Computed values

Formula	Symmetry	System	Theory	Remark	Result
atomic I adsorbed on α-cristobalite SiO2(101) with 4.9 single silanols per nm²	-	coverage 0.61 per nm²	HSE06-D3//r2SCAN+rVV10	the same calculation in r2SCAN+rVV10 missed its lab check	adsorption energy, negative when adsorption is favourable -0.39 eV; E(adsorbate/surface) − E(surface) − ½E(I2) 0.67 eV
(0001) slab in vacuum with 6 cation layers cleaved from bulk wurtzite AlN (space group P6_3mc)	-	zero adsorbate coverage	r2SCAN+rVV10	not checked against measurements; it may have no barrier to the lower form; only metastable	⟨M–N⟩ bond length of 3-coordinated N at the negative polar (P⁻) termination 1.82 angstrom; average Bader charge of N bonded to 3 cations at the negative polar face -2.05 e
CoO(100) at zero adsorbate coverage	-	ligand transfer O* + Hhfac → O-H* + hfac*, which hands hfac to a top Co atom (originally bonded to 5 O), surface area of 1.42 nm² per cell	HSE06-D3(BJ)//r2SCAN+rVV10	not checked against measurements; a structure isn't fully relaxed	E(product) − E(separated reactants) -1.64 eV
3R-MoS2	R3m	Sb on Mo's site	r2SCAN+rVV10	-	net atomic charge of Sb from Bader analysis, defect charge state 0 1.52 e; net atomic charge of Sb from Bader analysis, defect charge state -1 1.53 e
ZrO2(-111) (monoclinic, hydroxylated, bridging OH at 4.5 nm⁻²)	-	surface Zr atom (bonded to 6 O; 1.4 Å below the adsorbate-free surface's top heavy atom) beside intact adsorbed SiMe3(NMe2), adsorbate coverage of 0.75 per nm²	r2SCAN ΔSCF on r2SCAN+rVV10 geometries	its lab check passed, but had no case like this; its calibration, in a metal, may not carry over; a bond of the surface opens; less sure for a transition metal in a compound	Zr 3d5/2 core-electron binding energy (CEBE) from the adsorbate-free substrate's vacuum level on a scale anchored to one measured line 186.38 eV
(2×2)-O/Ru(0001) (0.25 ML, hcp hollow)	-	surface Ru atom (bonded to 9 Ru, and to N of the adsorbate; 1.1 Å below the adsorbate-free surface's top heavy atom; one of 2 alike) beside reacted Sn(NMe2)4 (split into C6H18N3Sn (on Ru) and C2H6N (on Ru)), adsorbate coverage of 0.99 per nm²	PBEsol ΔSCF on r2SCAN+rVV10 geometries	its lab check passed, but had no case like this; other products may be lower	Ru 3d5/2 binding energy (referenced to the Fermi level, calibrated to one measured line) 279.75 eV; Ru 3d5/2 chemical shift referenced to the substrate's own Ru 3d5/2 line -0.25 eV
gas-phase reaction InMe2(NHMe) → InHMe2 + HN=CH2	-	-	PBE0-D3(BJ)	not checked against measurements	298 K reaction enthalpy 134.2 kJ/mol; molar reaction entropy Δ_rS_m at 298 K and 1 bar 152 J/(mol K)
B at the Σ3 (112)[1-10] symmetric tilt grain boundary of bcc Mo	-	areal solute density 1/0.73 nm⁻²	RPBE	the same calculation in r2SCAN missed its lab check	segregation energy at the most stable site, relative to an interstitial site in bulk Mo (negative = favorable segregation) -1.22 eV
Ta5Ga3	I4/mcm	structure optimized with r2SCAN	HSE06	-	ballistic conductance per unit area across the (001) plane 0.451 ×10¹⁵ S/m²; ballistic conductance per unit area across the (100) plane 0.252 ×10¹⁵ S/m²; ballistic conductance per unit area across the (110) plane 0.243 ×10¹⁵ S/m²; ballistic conductance per unit area across the (101) plane 0.431 ×10¹⁵ S/m²; ballistic conductance per unit area across the (111) plane 0.410 ×10¹⁵ S/m²
fluorinated β-Ga2O3(010) with 11.6×10¹⁴ F/cm²	-	ligand transfer F* + Si(CH3)4 → CH3* + SiF(CH3)3, which hands CH3 to a top Ga atom (originally bonded to 3 F and 2 O), surface area of 1.37 nm² per cell	ωB97M-V//r2SCAN+rVV10	r2SCAN+rVV10 missed its lab check on barriers; a lower path may exist; the surface is metastable, as it has a lower form	intrinsic activation energy (relative to the adsorbed reactant) 0.51 eV; transition-state energy relative to the separated reactants -0.19 eV; reverse barrier height referenced to the adsorbed products 1.32 eV
B-niobium(V) oxide	C2/c	point defect Mg_Nb	DD-RSH-CAM	this charge state isn't settled	d_NN(Mg–O) at q = -1 1.95 angstrom; Δr(Mg) from the lattice site, q = -1 0.22 angstrom; d_NN(Mg–O) at q = -2 2.01 angstrom; Δr(Mg) from the lattice site, q = -2 0.18 angstrom; d_NN(Mg–O) at q = -3 1.98 angstrom; Δr(Mg) from the lattice site, q = -3 0.12 angstrom
reaction In(OSiH3)(g) → In(g) + SiH3O(g)	-	-	PBE0-D3(BJ)//ωB97X-D3(BJ)	not checked against measurements	D_0 4.26 eV